r2SCAN meta-GGA predicts that YInGe2 in P4/mmm, #123 has an unscreened free-carrier plasma energy ħω_p of 7.84 eV, a smallest principal Drude plasma energy ħω_p of 7.27 eV, a lowest bulk plasmon energy of 14.48 eV, a plasmonic quality factor −ε1/ε2 at 633 nm of 1.0, a solar absorptance αs (opaque) of 24 % and a daylight transmittance of a 10 nm film of 23 %.